[TASK] Ge vacancy near the SiO2/Si0.75Ge0.25(110) interface (Si0.75Ge0.25 strained to Si), 4.6 Å deep in Si0.75Ge0.25, measured from interface 2, 4-fold coordinated by Si (remark: one site in one model; one charge is only metastable; a nearby site is lower; a lower state of another sort isn't counted; includes a wider rearrangement of the stack; the carrier is trapped on other atoms nearby; its rebonding leaves an atom further out short of a bond; the same calculation in HSE06 missed its lab check): ε(0/-1) − E_VBM, Si0.75Ge0.25 = 1.80 eV, ε(-1/-2) − E_VBM, Si0.75Ge0.25 = -1.44 eV
[HSE06] P substituting for Si near the interface of HfO2/SiO2 on Si0.75Ge0.25(001) pseudomorphically strained to Si, 2.1 Å into Si0.75Ge0.25 from interface 1 (top (001) face of Si0.75Ge0.25, in contact with SiO2) (remark: one site in one model; includes a wider rearrangement of the stack; this method missed its lab check): ε(+1/0) − E_VBM, Si0.75Ge0.25 = 0.54 eV